First-principles data

compound & space group & method & calculated smallest direct gap [eV] \\
\hline
Rb$_3$Mg$_2$Cl$_4$F$_7$ & I4/mmm & HSE06 & 4.24 \\